Calculated properties

transition-state theory on HSE06-D3(BJ)//r²SCAN+rVV10 run on a-SiO2 with an OH site density of 4.1 sites/nm², reaction O-H* + HfCp2Me2 → O-Hf(C5H5)2Me* + CH4 (HfCp2Me2 = bis(cyclopentadienyl)dimethylhafnium) at a full inhibitor layer of acetic acid (bound by AcOH + OH* → C2H3O2* + H2O; 3.4 per nm²), less one molecule per cell,, 10 Pa gas pressure, 1.45 nm² cell (remark: not checked against measurements; one patch of a glass that a learned potential made; the slab has a lower form; with estimated vibrations) finished: log10 of the net rate per site in s⁻¹ at 150 °C, ignoring competing reactions = -0.9, log10 of the net rate per site in s⁻¹ at 250 °C, ignoring competing reactions = -1.1, log10 of the net rate per site in s⁻¹ at 350 °C, ignoring competing reactions = -1.2